{"compound": "tetragonal TiSrO₃", "space_group": "I4/mcm", "system": "Na(Sr)-Na(Sr) complex, defect charge -1, electron spin 1/2, point symmetry ~C1", "method": "DD-PBE0 on HSE06 geometries", "remark": "this charge is never the stable one; some of the distortion may be the host's own", "integrated spin density summed over all Na sites [electrons]": 0.00, "integrated spin density summed over all O sites [electrons]": 1.08, "integrated spin density summed over all Sr sites [electrons]": -0.01, "integrated spin density summed over all Ti sites [electrons]": -0.07}